Calculated properties

When an As vacancy near the interface of Al2O3 on As-terminated In0.5Ga0.5As(001) (1.1 Å into the In0.5Ga0.5As from interface 1, the upper As-terminated (001) face of In0.5Ga0.5As against Al2O3, at a site bonded to 1 Al + 1 Ga + 1 In) is calculated with HISS (remark: one site in one model; shallow levels aren't counted), the stable charge state q at E_F = E_V (In0.5Ga0.5As) is 3 e and the thermodynamically stable charge state at E_F = E_CBM in In0.5Ga0.5As is 1 e.